DFT results

With r²SCAN-D4/SMD//B3LYP-D4 with no outer waters, we obtain for the conversion of [Zr(OH)4(H2O)2] to [Zr(C2O4)(OH)2(H2O)3] in water with uptake of C2H2O4 and release of H2O (ligand, in any protonation state: oxalate) (remark: not checked against measurements, and ωB97M-V/SMD's mean absolute error on binding constants is 8.1 log units) a decadic logarithm of K_eq at 25 °C of 14.9.